At the r²SCAN level, thallium bismuth telluride (space group R$\bar{3}$m) shows an electronic part of the relative permittivity (ε$_{el}$) of 23.26.

According to r2SCANh, HgTi$_{2}$O$_{5}$ (space group P$\bar{1}$) has an electronic part of the relative permittivity (ε$_{el}$) of 3.81, a min. optical phonon freq. (Γ point) of 50 cm^-1 and a highest Γ-point phonon frequency including LO–TO splitting of 965 cm^-1.

According to HSE, Sb3BO6 (space group P21) has an electronic part of the relative permittivity (ε$_{el}$) of 2.90, a min. optical phonon freq. (Γ point) of 4 cm^-1 and a highest Γ-point phonon frequency including LO–TO splitting of 1499 cm^-1.

According to PBE0, Ba3Si6O6(CN2)3N4 (space group P3) has an electronic part of the relative permittivity (ε$_{el}$) of 2.94, a min. optical phonon freq. (Γ point) of 58 cm^-1 and a highest Γ-point phonon frequency including LO–TO splitting of 2363 cm^-1.

At the r2SCAN+U level, Ta$_{3}$V$_{5}$O$_{20}$ (space group P1) shows an electronic part of the relative permittivity (ε$_{el}$) of 4.96, a frequency of the lowest-lying optical mode of 29 cm^-1, a highest Γ-point phonon frequency including LO–TO splitting of 1026 cm^-1, a highest principal index of refraction of 2.33 and a max. principal BEC of V of 9.75 e.

According to HSE06, on the structure from r2SCAN+U, NpWO6 (space group R-3) has an electronic part of the relative permittivity (ε$_{el}$) of 6.14.

According to HSEsol, Cu2ZnTiS4 (space group P-42m) has an electronic part of the relative permittivity (ε$_{el}$) of 6.77, a min. optical phonon freq. (Γ point) of 71 cm^-1 and a highest Γ-point phonon frequency including LO–TO splitting of 494 cm^-1.

At the r²SCAN level, Al$_{4}$Si$_{3}$N$_{8}$ (space group P3m1) shows an electronic part of the relative permittivity (ε$_{el}$) of 4.25, a min. optical phonon freq. (Γ point) of 166 cm^-1 and a highest Γ-point phonon frequency including LO–TO splitting of 1113 cm^-1.